{"compound": "PtRh9W2", "space_group": "P4/mmm", "method": "r2SCAN", "unscreened free-carrier plasma energy ħω_p [eV]": 5.23, "minimum principal-axis bare plasma energy ħω_p,min [eV]": 4.11, "lowest bulk plasmon energy [eV]": 9.60, "plasmonic FOM (−Re ε/Im ε) at 633 nm": 0.39, "total solar absorptance of an opaque surface [%]": 27, "visible light transmission (VLT) through a 10 nm film [%]": 9}
{"compound": "Nb2V2Mo3", "space_group": "C2/m", "method": "r2SCAN", "unscreened free-carrier plasma energy ħω_p [eV]": 5.76, "minimum principal-axis bare plasma energy ħω_p,min [eV]": 4.94, "lowest bulk plasmon energy [eV]": 10.97, "plasmonic FOM (−Re ε/Im ε) at 633 nm": 0.16, "total solar absorptance of an opaque surface [%]": 32, "visible light transmission (VLT) through a 10 nm film [%]": 15}
{"compound": "IrSr2Si3", "space_group": "Fmmm", "method": "r2SCAN", "unscreened free-carrier plasma energy ħω_p [eV]": 3.17, "minimum principal-axis bare plasma energy ħω_p,min [eV]": 0.88, "lowest bulk plasmon energy [eV]": 2.41, "photon-energy span of the clear window above the plasmon [eV]": 0.00, "plasmonic FOM (−Re ε/Im ε) at 633 nm": 0.15, "total solar absorptance of an opaque surface [%]": 50}
{"compound": "Bi3Sn2Ba3", "space_group": "C2/m", "method": "r2SCAN+rVV10", "unscreened free-carrier plasma energy ħω_p [eV]": 2.77, "minimum principal-axis bare plasma energy ħω_p,min [eV]": 1.90, "lowest bulk plasmon energy [eV]": 9.97, "total solar absorptance of an opaque surface [%]": 53, "visible light transmission (VLT) through a 10 nm film [%]": 28, "width of the hyperbolic region [eV]": 0.00}
{"compound": "In2Au9Ca3", "space_group": "Immm", "method": "r2SCAN", "unscreened free-carrier plasma energy ħω_p [eV]": 4.72, "minimum principal-axis bare plasma energy ħω_p,min [eV]": 4.34, "plasmonic FOM (−Re ε/Im ε) at 633 nm": 1.1, "total solar absorptance of an opaque surface [%]": 28, "visible light transmission (VLT) through a 10 nm film [%]": 33, "width of the hyperbolic region [eV]": 0.00}
{"compound": "Hf4GaS8", "space_group": "F-43m", "method": "r2SCAN", "unscreened free-carrier plasma energy ħω_p [eV]": 2.90, "lowest bulk plasmon energy [eV]": 1.61, "photon-energy span of the clear window above the plasmon [eV]": 0.00, "total solar absorptance of an opaque surface [%]": 63, "visible light transmission (VLT) through a 10 nm film [%]": 85, "absorptive part ε2 of the interband dielectric function averaged from 800 to 2500 nm": 11}
{"compound": "Ho3Pd2Ga9", "space_group": "Immm", "method": "r2SCAN", "unscreened free-carrier plasma energy ħω_p [eV]": 2.88, "minimum principal-axis bare plasma energy ħω_p,min [eV]": 2.59, "lowest bulk plasmon energy [eV]": 14.69, "total solar absorptance of an opaque surface [%]": 40, "visible light transmission (VLT) through a 10 nm film [%]": 14, "width of the hyperbolic region [eV]": 0.00}
{"compound": "PdNi3Y4", "space_group": "Pmm2", "method": "r2SCAN", "unscreened free-carrier plasma energy ħω_p [eV]": 4.14, "minimum principal-axis bare plasma energy ħω_p,min [eV]": 2.89, "lowest bulk plasmon energy [eV]": 12.10, "plasmonic FOM (−Re ε/Im ε) at 633 nm": 0.15, "total solar absorptance of an opaque surface [%]": 41, "visible light transmission (VLT) through a 10 nm film [%]": 26}
{"compound": "Pt2SrB", "space_group": "P6222", "method": "r2SCAN", "unscreened free-carrier plasma energy ħω_p [eV]": 2.90, "minimum principal-axis bare plasma energy ħω_p,min [eV]": 2.21, "lowest bulk plasmon energy [eV]": 10.19, "plasmonic FOM (−Re ε/Im ε) at 633 nm": 0.15, "total solar absorptance of an opaque surface [%]": 45, "visible light transmission (VLT) through a 10 nm film [%]": 31}
{"compound": "Zn2AuLaGe", "space_group": "I4mm", "method": "r2SCAN", "unscreened free-carrier plasma energy ħω_p [eV]": 4.72, "minimum principal-axis bare plasma energy ħω_p,min [eV]": 4.51, "lowest bulk plasmon energy [eV]": 12.62, "total solar absorptance of an opaque surface [%]": 44, "visible light transmission (VLT) through a 10 nm film [%]": 21, "width of the hyperbolic region [eV]": 0.00}
{"compound": "rock-salt yttrium bismuthide", "space_group": "Fm-3m", "method": "r2SCAN+rVV10", "unscreened free-carrier plasma energy ħω_p [eV]": 2.19, "lowest bulk plasmon energy [eV]": 14.93, "total solar absorptance of an opaque surface [%]": 58, "visible light transmission (VLT) through a 10 nm film [%]": 32, "absorptive part ε2 of the interband dielectric function averaged from 800 to 2500 nm": 8.7}
{"compound": "PdCo2Ta", "space_group": "P4/mmm", "method": "r2SCAN", "unscreened free-carrier plasma energy ħω_p [eV]": 3.32, "minimum principal-axis bare plasma energy ħω_p,min [eV]": 3.12, "lowest bulk plasmon energy [eV]": 15.68, "total solar absorptance of an opaque surface [%]": 39, "visible light transmission (VLT) through a 10 nm film [%]": 8, "width of the hyperbolic region [eV]": 0.00}